r²SCAN predicts that orthorhombic LiTiGe (lithium titanium germanide) [Cmcm, orthorhombic] has an atomisation energy per atom of 3.79 eV atom⁻¹.